DFT results

formula	symmetry	case	theory	remark	result
β-N4Si3	P6_3/m, #176	C-C pair (CN–CN), minimum-energy configuration at every charge state	DFT (r2SCAN)	not checked against measurements	lowest eigenvalue of the elastic dipole tensor in charge state 0 (positive for lattice expansion) -9.1 eV; median of the three elastic dipole tensor eigenvalues for the defect with charge 0 (positive when the crystal tends to expand) 13.7 eV; largest eigenvalue of the defect force-dipole tensor at charge 0 (positive when the defect expands the lattice) 13.7 eV
aqueous reaction in which water splits the Si-O bond of the Zr-silicate cluster SiF3-OZr(OH)3	-	neat H₂O, associative path, 3 added explicit H₂O	r2SCAN-D4/SMD//B3LYP-D4	this method missed its lab check; includes the metal's uptake of water; the metal may hold too few waters; forms with a further bridge, which can be much lower, were left out	Gibbs free energy of the third intermediate (adduct) relative to the separated reactants at 25 °C -29.6 kJ mol⁻¹; relative Gibbs energy of intermediate 4 (adduct, 25 °C, separated reactants taken as zero) -24.0 kJ mol⁻¹; relative Gibbs energy of transition state 5 (Si–O scission, 25 °C, separated reactants = 0) -5.0 kJ mol⁻¹; product-complex free energy at 25 °C, referenced to the free reactants -45.4 kJ mol⁻¹
bare monoclinic ZrO2(-111)	-	surface O atom (bonded to 2 Zr, and to Si of the adsorbate; 0.1 Å above the adsorbate-free surface's top heavy atom) beside intact adsorbed SiH2Cl2, coverage 0.75 per nm²	PBEsol ΔSCF on r2SCAN+rVV10 geometries	its lab check passed, but had no case like this; at best metastable, as a reacted form is lower	binding energy Eb of the oxygen 1s level with respect to the vacuum level of the surface without adsorbates (calibrated to one measured line) 535.95 eV; XPS chemical shift of O 1s from the substrate component 0.61 eV
reconstructed, initially unterminated m-HfO2(001) with S substituting for O (11.4 per nm²)	-	recoil ejection of Hf from the surface, kick along the outward normal to the Hf atom, which has 2 Hf-O and 5 Hf-S bonds to the surface and lies 1.36 Å below the highest atom, 1.06 nm² cell at 0 K, one trajectory after a recoil of 21.3 eV, the departing fragment being the kicked atoms with any ligands that hung on them, less any that have broken away	r2SCAN molecular dynamics	-	normal-component kinetic energy of the leaving fragment at 10.59 fs 19.84 eV; normal-component kinetic energy of the leaving fragment at 22.62 fs 17.06 eV; normal-component kinetic energy of the leaving fragment at 35.52 fs 15.14 eV; normal-component kinetic energy of the leaving fragment at 46.81 fs 13.86 eV; normal-component kinetic energy of the leaving fragment at 61.08 fs 12.16 eV; normal-component kinetic energy of the leaving fragment at 73.75 fs 10.46 eV